Simulation summary

- α-cristobalite SiO2(101) surface with 4.9 single silanol groups/nm², reaction B-O-H* + SiCl4 → B-O-SiCl3* + HCl (next cycle's ligand exchange; following O-H* + BCl3 → O-BCl2* + HCl and then O-BCl2* + H2O → O-BCl(OH)* + HCl and then O-BCl(OH)* + H2O → O-B(OH)2* + HCl; the grafted B is bonded to one O of the surface), 1.63 nm² supercell: r2SCAN+rVV10 zero-point energy correction to the activation barrier from the adsorbed state -0.05 eV, ΔZPE‡ relative to the separated reactants -0.04 eV, vibrational zero-point contribution to the adsorption energy ΔE_ads in the pre-reaction complex 0.01 eV, change in zero-point energy from isolated reactants to isolated products -0.13 eV
- otherwise uncovered germanium (001) surface with 2×1 periodicity, reaction BCl* → B* + Cl* (decomposition of an adsorbed fragment; the group's Cl moves to a surface Ge atom that is two bonds from its site) bridging the two atoms of one dimer (Ge and Ge), 2.56 nm² surface cell: r2SCAN+rVV10 ΔZPE‡ -0.04 eV, zero-point correction to ΔE_rxn -0.02 eV
- otherwise clean InAs(110), reaction SiH3* → SiH2* + H* (decomposition of an adsorbed fragment; the group's H moves to a surface In atom that is two bonds from its site, and its Si atom bonds to a surface As atom that is bonded to its site) at two bonded surface atoms (In-SiH3 and As-H), 1.57 nm² cell: r2SCAN+rVV10 ΔZPE‡ -0.05 eV, zero-point correction to ΔE_rxn -0.03 eV
- wurtzite-type ZnO(10-10), clean surface, ligand transfer O* + TaF5 → O-TaF4* + F*, which hands F to a top Zn atom (originally bonded to 3 O), 1.34 nm² surface cell: r2SCAN+rVV10 (remark: the saddle may be that of another motion) zero-point correction to the activation barrier from the adsorbed state -0.02 eV, ZPE(TS) − ZPE(separated reactants) 0.01 eV
- bare monoclinic HfO2(-111), reaction GaEt3 → GaEt2* + Et* (dissociative adsorption), 1.31 nm² cell: r2SCAN+rVV10 zero-point energy correction to the activation energy from the adsorbed state -0.02 eV, zero-point correction to E_TS, with the separated reactants as the zero of energy -0.03 eV, change in the pre-reaction adsorption energy on including ZPE -0.01 eV, ZPE correction to the reaction energy, separated reactants → product -0.02 eV
- amorphous Si3N4 with 4.3 NH2 and 4.3 NH per nm², reaction N-H* + InMe3 → N-InMe2* + CH4 (first ligand exchange), 1.16 nm² supercell: r2SCAN+rVV10 (remark: one patch of a glass that a learned potential made) zero-point energy correction to the activation barrier from the adsorbed state -0.14 eV, ΔZPE‡ relative to the separated reactants -0.09 eV, vibrational zero-point contribution to the adsorption energy ΔE_ads in the pre-reaction complex 0.05 eV
- otherwise bare InP(110), reaction Cl* + H* → HCl(g) (recombinative desorption) at two bonded surface atoms (In-Cl and P-H), 1.47 nm² surface cell: r2SCAN+rVV10 ΔZPE‡ -0.11 eV, ΔE_ZPE of the reaction, with the products at infinite separation -0.06 eV
- hydroxylated β-Ga2O3(010) with 5.8 terminal and 5.8 bridging OH/nm², reaction O-H* + WF6 → O-WF5* + HF (first ligand exchange), 1.37 nm² surface cell: r2SCAN+rVV10 (remark: a more strongly bound state lies off this path) zero-point energy correction to the activation energy from the adsorbed state -0.09 eV, change in the pre-reaction adsorption energy on including ZPE 0.04 eV
- a-InGaZnO4 surface with an areal OH density of 6.9 × 10¹⁴ cm⁻², reaction O-InEt2* + H2O → O-InEt(OH)* + C2H6 (co-reactant's ligand exchange; following O-H* + InEt3 → O-InEt2* + C2H6; the grafted In is bonded to two O of the surface), 1.16 nm² supercell: r2SCAN+rVV10 (remark: one patch of a glass that a learned potential made; other bonds change too) zero-point energy correction to the activation barrier from the adsorbed state -0.13 eV, ΔZPE‡ relative to the separated reactants -0.03 eV, change in zero-point energy from isolated reactants to isolated products 0.06 eV
- Si(100)-(2×1):Cl with one Cl per dimer atom, etch step (*O)2(*SiCl)SiCl + Cl2(g) → (*O)2SiCl2 + *SiCl2 (Cl2 breaking the Si-Si dimer bond; O inserted in two of its back bonds), 1.18 nm² surface cell: r2SCAN+rVV10 ZPE correction to the activation energy from the adsorbed state 0.00 eV, ZPE correction to E_TS (referenced to the separated reactants) 0.00 eV, ZPE(adsorbed reactant state) − ZPE(separated reactants) 0.01 eV, zero-point energy correction to the reaction energy relative to the separated reactants 0.06 eV
- GaAs(110), with one OH on each top Ga and one H on each top As, reaction O-H* + Si2Cl6 → O-Si(SiCl3)Cl2* + HCl (first ligand exchange; SiCl3 = trichlorosilyl), 1.35 nm² cell: r2SCAN+rVV10 zero-point energy correction to the activation energy from the adsorbed state -0.14 eV, zero-point correction to E_TS, with the separated reactants as the zero of energy 0.04 eV, change in the pre-reaction adsorption energy on including ZPE 0.05 eV, zero-point vibrational energy (ZPVE) correction to the reaction energy between separated reactants and separated products -0.09 eV
- (2×4) mixed-dimer phase of the bare GaP(001) surface, reaction Ga(C2H5)3(g) → Ga(C2H5)2* + C2H5* (dissociative adsorption; Ga(C2H5)2 goes to the P atom and C2H5 to the Ga atom) at the two atoms of one dimer (bare Ga and bare P), 2.36 nm² surface cell: r2SCAN+rVV10 zero-point energy correction to the activation energy from the adsorbed state -0.02 eV, zero-point correction to E_TS, with the separated reactants as the zero of energy -0.01 eV, change in the pre-reaction adsorption energy on including ZPE 0.01 eV, ZPE correction to the reaction energy, separated reactants → product 0.02 eV